Computed values

AlMe3 adsorbed on GaAs(110), with one OH on each top Ga and one H on each top As, coverage 0.74 per nm², intact / r2SCAN+rVV10 (remark: not checked against measurements; the surface is metastable, as it has a lower form; at best metastable, as a reacted form is lower in r2SCAN+rVV10) / adsorption energy (against half a free Al2Me6 molecule): -1.04 eV
surface-bound B atom on a slab of Al3Sc(111) with Al and Sc in the top layer, 1.1 B atoms/nm², most stable site / BEEF-vdW on rescaled rev-vdW-DF2 geometries (remark: the same calculation in rev-vdW-DF2 missed its lab check on pure metals) / adsorption energy (B taken from gaseous BH3 minus 3/2 H2, negative if exothermic): -0.20 eV
AlMe3 adsorbed on a free monolayer of MoS2, with one top S in 16 missing, coverage 0.72 per nm², intact / r2SCAN+rVV10 in VASP (remark: not checked against measurements) / adsorption energy (against half a free Al2Me6 molecule): -0.09 eV
one Ar atom on free-standing monolayer 1H-MoS2 with two neighbouring S vacancies in the upper face / rev-vdW-DF2 on r2SCAN+rVV10 geometries (remark: r2SCAN+rVV10 missed its lab check on the few such cases measured) / adsorption energy (in its physisorption well on the upper side, negative if bound): -0.127 eV